## Sr2Ga2Se5 (strontium gallium selenide) (Ima2, orthorhombic)
DFT-PBEsol results
formation enthalpy: -1.14 eV atom⁻¹

## intermetallic Hf3IrAu2Al3 (P-62m, hexagonal), 4 GPa
MS0 results
average volume per atom: 17.1 Å³ per atom

## KBaHgSb (P42/mmc)
N12-SX results
calculated E_gap: 0.93 eV

## MgVF6 (magnesium vanadium fluoride) (C2/m, monoclinic)
DFT-HSE06 results
magnetization M: 0.12 μB/atom

## GdSc2ZnN (gadolinium scandium zinc nitride) (P4/mmm, tetragonal), 10 GPa
LDA+U results
magnetization M: 1.48 μB/atom

## intermetallic Cr3Nb7 (C2/m, monoclinic)
DFT-HSE06 results
formation enthalpy: 0.43 eV atom⁻¹

## CoSnO3 (R-3), -1% uniaxial strain along [0001]
DFT-PBEsol results
electronic DOS in a window of about ±0.2 eV centered on the Fermi energy: 0.734 states/eV per atom
spin polarization ratio near the Fermi energy: -99.28 %
largest atomic spin magnetic moment: 2.571 μB
E(ε) − E(0): 0.386 meV/atom
applied uniaxial stress (σ > 0 for tension): -1.321 GPa

## Ba2SrPbS4 (barium strontium lead sulfide) (P2/m, monoclinic)
DFT-HSE06 results
average volume per atom: 29.9 Å³ per atom

## NbPtS2Se2 (Pm), at 4 GPa
GFN1-xTB (tight binding) results
remark: doubtful: it relaxed to a cell whose proportions differ from the given one's by over 8%
calculated E_gap: 0.00 eV

## hexagonal Ge2Bi2Te5, -2.4% biaxial strain parallel to (0001), zero out-of-plane strain
PBE0@PBE results
calculated E_gap: 1.18 eV

## SnGe2SSe2 (P3m1, trigonal)
DFT-PBEsol results
cell length a: 3.955 Å
c: 19.83 Å
ρ: 5.612 g/cm3
⟨d_NN⟩: 2.717 Å

## MnFeCo3Ni3 (Amm2)
DFT-PBEsol results
average volume per atom: 10.6 Å³ per atom

## HgGa4P4Te (R3m)
DFT-r2SCAN results
average volume per atom: 22.6 Å³ per atom

## intermetallic MnNiAl2 (P4/mmm, tetragonal)
DFT-PBEsol results
frequency of the lowest Γ-point optical mode (negative values denote imaginary frequencies): 184.7 cm⁻¹

## BaIrPtO6 (barium iridium platinum oxide) (P312, trigonal), biaxial ε_∥ = +1%, (0001) plane
OFR2 results
average volume per atom: 15.2 Å³ per atom

## ZrSnSSe3 (Cm, monoclinic), biaxial ε_∥ = -0.8%, (100) plane
HSE06+D3(BJ) results
remark: doubtful
calculated E_gap: 0.32 eV

## P3Se2S2 (C2/m, monoclinic)
SCAN+rVV10 results
electronic DOS in a window of about ±0.2 eV centered on the Fermi energy: 0.362 states/eV per atom

## NaMg2AlSeS3 (Cm, monoclinic), biaxial ε_∥ = -1%, (010) plane
DFT-PBEsol results
average volume per atom: 23.1 Å³ per atom

## Cu2TiF6 (copper titanium fluoride) (P-31m, trigonal)
PET-MAD-S 1.6+D3(BJ) (machine-learned potential) results
average volume per atom: 11.7 Å³ per atom

## intermetallic ZrPt6Cu (P4/mmm, tetragonal)
DFT-PBEsol results
frequency of the lowest Γ-point optical mode (negative values denote imaginary frequencies): 86.53 cm⁻¹
optical reflectivity at a wavelength of 589 nm: 61.16 %
index of refraction at 589 nm: 4.593
Im(ñ) at 589 nm: 4.003
index of refraction at 193 nm: 1.377
Im(ñ) at 193 nm: 1.853

## intermetallic PtCoSn (C2/m, monoclinic)
MACE-MPA-0 (machine-learned potential) results
remark: without LO-TO splitting
highest Γ-point phonon frequency: 182 cm⁻¹

## CsRbK2Sr4Bi4 (I4mm, tetragonal), biaxial ε_∥ = -1.6%, (001) plane
DFT-r2SCAN results
cell length a: 7.986 Å
c: 17.68 Å
ρ: 4.368 g/cm3
⟨d_NN⟩: 3.475 Å
minimum first-shell coordination distance d_min of K: 3.661 Å
maximum first-shell bond length around potassium: 3.661 Å

## BaTl2Se2O8 (R-3m, rhombohedral)
DFT-HSE06 results
K_0: 23 GPa

## Pb7Se3Te4 (R-3m, rhombohedral), R-3m configuration, 43% heteroatomic pairs
MS2 results
calculated E_gap: 0.66 eV